Crystal, Symmetry, Functional, Computed direct band gap [eV], Computed band gap with SOC [eV], Theoretical density [g/cm³], Energy relative to competing phases [meV atom⁻¹]
CsTlZnSiTe4, C2/c, HSE, 1.97, 1.79, 5.03, 20